At the r2SCAN meta-GGA level, the Σ53 (950)[001] symmetric tilt grain boundary in bcc W shows a shortest W–W interatomic distance of 2.46 Å.